Computed values

compound  case  method  H-O distance at the transition state (a bond that the reaction forms) [Å]  H-Ga distance at the transition state (a bond that the reaction forms) [Å]  H-H distance at the transition state (a bond that the reaction breaks) [Å]  lower bound on the transition state's imaginary frequency [cm-1]
bare β-Ga2O3(010)  reaction H2 → H* + H* (dissociative adsorption), 1.37 nm² cell  r2SCAN+rVV10  1.59  1.86  0.84  301